DFT results

## VSi₄C₅ (space group R3m)
LAK results
total magnetic moment per atom: 0.10 μB per atom

## Ga₄AlInN₆ (space group Cmmm), -1.6% uniaxial strain along [001]
PBEsol results
E(ε) − E(0): 2.025 meV atom⁻¹
uniaxial normal stress (compression negative): -4.196 GPa

## Al₅PSb₄ (space group I-4), at 3 GPa
SCAN results
volume per atom: 26.1 Å³/atom

## CdPb₄S₅ (space group I4/mmm), +2% uniaxial strain along [100]
evGW@r2SCAN results
theoretical lowest direct bandgap: 1.327 eV

## Zr6CN5 (space group C2/m), -2% uniaxial strain along [010]
PBEsol results
theoretical bandgap: 0.00 eV

## SrCaIrPtSn₄ (space group Amm2)
PBEsol results
density of states within about 0.2 eV of the Fermi energy: 0.387 states/eV per atom

## Mn₂FePtNi₂ (space group P4mm)
mBEEF results
remark: doubtful: it includes the strain energy of another functional's geometry
E_f: -0.29 eV atom⁻¹

## SrLaZn₂Si₂ (space group P-3m1), +1.5% biaxial strain in the (0001) plane
SevenNet-l3i5 (machine-learned potential) results
volume per atom: 23.7 Å³/atom